First-principles data

According to r2SCAN, Ba2ZnTeF4 (#6) has a magnetization M of 0.00 μB per atom.
According to HSE06+D3, Li2SrBiI (R-3m) has a computed energy band gap of 1.54 eV.
According to r2SCAN, Sc6Hf3Ge2C6 (C2/m) has a formation energy from the elements of -0.83 eV per atom.
At the HSE06 level, LiSr10Au3O15 (#8) shows a computed energy band gap of 1.96 eV.